DFT results

| compound | space group | case | method | remark | log10 P (permeability in atoms/m/s, T = 100 °C) | log10 P (permeability in atoms/m/s, T = 400 °C) | log10 P (permeability in atoms/m/s, T = 800 °C) |
|---|---|---|---|---|---|---|---|
| VSi2 | P6222, hexagonal | F interstitial migration, in the fastest direction, along [001], under 1 bar of F2, as if the solution stayed dilute and no compound formed | PBEsol + harmonic transition-state theory on rescaled r2SCAN geometries and vibrations | not checked against measurements; reaching this path from the most stable site may cost more | -8.6 | 3.2 | 8.8 |
| Nb2N | P-31m, trigonal | Cl interstitial migration, at rest Cl takes a site of N and pushes that atom out, in the fastest direction, within the (001) plane, under 1 bar of Cl2, as if the solution stayed dilute and no compound formed | r2SCAN+rVV10 + harmonic transition-state theory on rescaled r2SCAN geometries and vibrations | not checked against measurements; the lowest interstitial has a host atom off its site, which may take a high barrier to reach; in the undisturbed crystal it would dissolve less, bind to vacancies more strongly and perhaps move faster; the small cell strains the saddle, raising its energy; reaching this path from the most stable site may cost more | -44.2 | -17.1 | -4.4 |